PET-OMat-S (machine-learned potential) gives Pt2ZnGa2 (P-3m1, no. 164) a Hill shear modulus of 45.07 GPa, a VRH-averaged elastic modulus E of 121.2 GPa, an elastic constant C11 of 181.2 GPa, an elastic constant C12 of 90.86 GPa, an elastic constant C13 of 106.2 GPa and an elastic constant C33 of 210.5 GPa.
PET-OMAD-S (machine-learned potential) gives TaVSe5 (P-1, no. 2) a Hill shear modulus of 37.04 GPa, a VRH-averaged elastic modulus E of 91.49 GPa, a Hill-averaged Poisson ratio of 0.235, a polycrystalline longitudinal sound velocity of 3.868 km s⁻¹, an isotropic aggregate V_S of 2.277 km s⁻¹ and a Debye temperature from elastic wave velocities of 273.1 K.
PET-MAD-S 1.6 (machine-learned potential) gives Cu2Al (Immm, no. 71) (remark: doubtful: it relaxed to a cell whose proportions differ from the given one's by over 8%) a Hill shear modulus of 62.63 GPa, a VRH-averaged elastic modulus E of 162.0 GPa, a Hill-averaged Poisson ratio of 0.293, a polycrystalline longitudinal sound velocity of 5.546 km s⁻¹, an isotropic aggregate V_S of 3.001 km s⁻¹ and a Debye temperature from elastic wave velocities of 432.4 K.
Experiment gives WS2 (P63/mmc) a Young's modulus of 302.4 GPa (monolayer). rev-vdW-DF2 gives rhombohedral WS2 a Hill shear modulus of 42.37 GPa, a VRH-averaged elastic modulus E of 102.7 GPa, an energy relative to the 2H phase of 0.780 meV per atom and a Hill-averaged Poisson ratio of 0.212.
MACE-MPA-0 (machine-learned potential) predicts that MnCo2Fe8 (C2/m, no. 12) has a Hill shear modulus of 92.77 GPa, a VRH-averaged elastic modulus E of 240.4 GPa, a Hill-averaged Poisson ratio of 0.296, a polycrystalline longitudinal sound velocity of 6.333 km s⁻¹, an isotropic aggregate V_S of 3.410 km s⁻¹ and a Debye temperature from elastic wave velocities of 498.9 K.
hybrid DFT (HSE06) predicts that Ir7Cd (Fm-3m, no. 225) (at the lattice parameters of Ir7Ga) has a Hill shear modulus of 215.2 GPa, a VRH-averaged elastic modulus E of 547.2 GPa, an elastic constant C11 of 613.0 GPa, an elastic constant C12 of 291.1 GPa, an elastic constant C44 of 261.5 GPa and a Hill-averaged Poisson ratio of 0.271.
PET-OMat-S (machine-learned potential) predicts that ScMnC2 (P4/nmm, no. 129) has a Hill shear modulus of 90.95 GPa, a VRH-averaged elastic modulus E of 236.7 GPa, an elastic constant C11 of 285.6 GPa, an elastic constant C12 of 147.6 GPa, an elastic constant C13 of 121.2 GPa and an elastic constant C33 of 458.3 GPa.
PET-OMat-S (machine-learned potential) gives MgCd2HgSe4 (P3m1, no. 156) a Hill shear modulus of 15.31 GPa, a VRH-averaged elastic modulus E of 41.21 GPa, an elastic constant C11 of 66.36 GPa, an elastic constant C12 of 37.30 GPa, an elastic constant C13 of 30.42 GPa and an elastic constant C33 of 71.56 GPa.
PET-OMat-S (machine-learned potential) predicts that Ba2AuCuAs2 (P-6m2) has a Hill shear modulus of 28.62 GPa, a VRH-averaged elastic modulus E of 72.51 GPa, an elastic constant C11 of 100.8 GPa, an elastic constant C12 of 36.35 GPa, an elastic constant C13 of 30.33 GPa and an elastic constant C33 of 76.53 GPa.
MACE-MPA-0 (machine-learned potential) predicts that Y2Si2S7 (C2/m) has a Hill shear modulus of 21.97 GPa, a VRH-averaged elastic modulus E of 57.99 GPa, a Hill-averaged Poisson ratio of 0.320, a polycrystalline longitudinal sound velocity of 5.456 km s⁻¹, an isotropic aggregate V_S of 2.808 km s⁻¹ and a Debye temperature from elastic wave velocities of 320.9 K.
PET-OMAD-S+D3(BJ) (machine-learned potential) predicts that ordered Ga0.5Al0.5S (P-6m2, no. 187) has a Hill shear modulus of 25.38 GPa, a VRH-averaged elastic modulus E of 63.30 GPa, an elastic constant C11 of 110.6 GPa, an elastic constant C12 of 35.01 GPa, an elastic constant C13 of 13.48 GPa and an elastic constant C33 of 57.49 GPa.
SevenNet-l3i5 (machine-learned potential) gives ZrNbSi (P-62m, no. 189) a Hill shear modulus of 43.13 GPa, a VRH-averaged elastic modulus E of 117.9 GPa, an elastic constant C11 of 216.0 GPa, an elastic constant C12 of 131.5 GPa, an elastic constant C13 of 119.9 GPa and an elastic constant C33 of 171.1 GPa.
MACE-MPA-0 (machine-learned potential) predicts that NaAl2TaO6 (R-3, no. 148) has a Hill shear modulus of 56.00 GPa, a VRH-averaged elastic modulus E of 147.5 GPa, an elastic constant C11 of 258.5 GPa, an elastic constant C12 of 70.17 GPa, an elastic constant C13 of 53.66 GPa and an elastic constant C33 of 344.6 GPa.
PET-OMat-S (machine-learned potential) gives Cu2CoAl3 (P4/mmm, no. 123) a Hill shear modulus of 50.93 GPa, a VRH-averaged elastic modulus E of 135.5 GPa, an elastic constant C11 of 157.3 GPa, an elastic constant C12 of 129.7 GPa, an elastic constant C13 of 114.3 GPa and an elastic constant C33 of 169.6 GPa.
MACE-MPA-0 (machine-learned potential) gives In5GaSb3As3 (Cm, no. 8) a Hill shear modulus of 19.30 GPa, a VRH-averaged elastic modulus E of 50.67 GPa, a Hill-averaged Poisson ratio of 0.313, an empirically estimated Vickers hardness of 2.914 GPa, a polycrystalline longitudinal sound velocity of 3.636 km s⁻¹ and an isotropic aggregate V_S of 1.898 km s⁻¹.
DFT-PBEsol gives ScAuPd4 (F-43m, no. 216) (at the lattice parameters of ErAuPd4) a Hill shear modulus of 56.87 GPa, a VRH-averaged elastic modulus E of 149.7 GPa, an elastic constant C11 of 197.4 GPa, an elastic constant C12 of 105.2 GPa, an elastic constant C44 of 65.47 GPa and a Hill-averaged Poisson ratio of 0.316.